{"formula": "amorphous In-Zn-O with In:Zn = 1:3", "case": "Zn atom (bonded to 4 O; 3.61 Å from the defect) at interstitial H (charge +1; as a hydroxyl; nearest metals Zn at 2.4 Å, Zn at 2.4 Å, Zn at 2.6 Å, In at 2.6 Å and In at 2.9 Å)", "xc": "HSE06 on r2SCAN geometries", "remark": "such values missed their lab check; a learned potential made the glass", "C_Q(⁶⁷Zn) [MHz]": 23.7}